Calculated properties

* V_As near the interface of Al₂O₃ with cation-terminated In₀.₅Ga₀.₅As(001), IF 1, upper cation-terminated (001) In₀.₅Ga₀.₅As face against Al₂O₃, depth 2.0 Å in In₀.₅Ga₀.₅As, NN: 2 Ga, 2 In: DFT-HSE06 (remark: one site in one model) total spin magnetic moment (q = -3) 0.00 μB, closest Ga···In approach across the vacancy at charge state -3 2.70 Å
* near-interfacial O vacancy in the Al₂O₃/InAs(001) heterostructure (In-terminated substrate), 3.2 Å into the amorphous Al2O3 from interface 2, the lower cation-terminated (001) face of InAs against Al2O3, at a site bonded to 3 Al: DFT-HSE06 (remark: one site in one model) total spin magnetic moment (q = 0) 0.00 μB, R_min(Al-Al) across the vacancy (charge 0) 2.68 Å
* interstitial B near the interface of HfO2/SiO2 on Si(001) (model 2), 0.0 Å into the amorphous SiO2 from interface 3, the second interface of SiO2 with HfO2, bonded to 2 O at charge +3, bonded to 2 Hf + 1 O at charge -1: DFT-HSE06 (remark: one site in one model; a little of the charge lies in the stack's own bands; has a partly filled orbital) total spin magnetic moment (q = -1) 0.00 μB, shortest bond length of the B atom, to O, charge state -1 1.388 Å, IAO charge of the B atom, charge state -1 -0.31 e, maximum Hirshfeld spin moment on a single atom (B), charge state -1 0.10 μB
* a C vacancy near the interface of SiO2 on 4H-SiC(1-100), 2.1 Å into the 4H-SiC from interface 2, at a site bonded to 4 Si: DFT-HSE06 (remark: one site in one model) total spin magnetic moment (q = -2) 0.00 μB, R_min(Si-Si) across the vacancy (charge -2) 2.33 Å
* atomic neon (one atom) on free-standing single-layer graphene with one V_C defect, physisorbed: RPBE-D3(0) on r2SCAN+rVV10 geometries net magnetic moment 1.96 μB
* O vacancy near the interface in Al₂O₃/SiO₂/Si(001), bottom Si(001)/a-SiO₂ interface #4, 0.0 Å into the a-SiO₂, site bonded to 2 Si: DFT-HSE06 (remark: one site in one model) total spin magnetic moment (q = 0) 0.00 μB, R_min(Si-Si) across the vacancy (charge 0) 2.48 Å
* interstitial H near the interface of HfO2/SiO2 on Si0.75Ge0.25(001) strained to Si, 0.0 Å into the Si0.75Ge0.25 from interface 1, the upper (001) face of Si0.75Ge0.25 against SiO2, bonded to 1 Ge + 1 Si at charge +1, bonded to 1 Si at charge -1: DFT-HSE06 (remark: one site in one model) total spin magnetic moment (q = -1) 0.00 μB, shortest bond length of the H atom, to Si, charge state -1 1.545 Å, IAO charge of the H atom, charge state -1 -0.22 e
* regular Si atom (as a self-trapping site) near the interface of amorphous SiO2 on amorphous InGaZnO4 (model 2), at a depth of 6.1 Å in amorphous SiO₂ from interface 2, 4-fold coordinated by O: DFT-HSE06 (remark: one site in one model) total spin magnetic moment (q = 0) 0.00 μB
* near-interface C_O plus H in an a-HfO₂/a-In₃GaZn₂O₈ stack, 0.5 Å into the a-In₃GaZn₂O₈ from interface 1: DFT-HSE06 (remark: one site in one model) total spin magnetic moment (q = -1) 0.00 μB
* Si4O5N2 on Si(001), Si dangling bond (backed by three Si, a model of the Pb1 centre) with added S near the interface, 1.1 Å into the Si from interface 2: DFT-HSE06 (remark: one site in one model; the passivant also bonds to other atoms) total spin magnetic moment (q = -1) 0.00 μB, shortest bond length of the S atom, to Si, charge state -1 2.130 Å, IAO charge of the S atom, charge state -1 -0.46 e
* V_O near the GeO₂/Ge(111) interface, at a depth of 1.4 Å in amorphous GeO₂ from interface 1, 2-fold coordinated by Ge: DFT-HSE06 (remark: one site in one model) total spin magnetic moment (q = +1) 1 μB, R_min(Ge-Ge) across the vacancy (charge +1) 4.24 Å, maximum Hirshfeld spin moment on a single atom (Ge), charge state +1 0.55 μB
* S_O defect near the amorphous HfO₂/1L WS₂ interface, at a depth of 0.7 Å in amorphous HfO₂ from interface 1, 2-fold coordinated by Hf: HSE06+D3(BJ) (remark: one site in one model) total spin magnetic moment (q = +1) 1 μB, d(S–S), shortest bond of the S atom, q = +1 2.513 Å, IAO charge of the S atom, charge state +1 -0.36 e, maximum Hirshfeld spin moment on a single atom (S), charge state +1 0.46 μB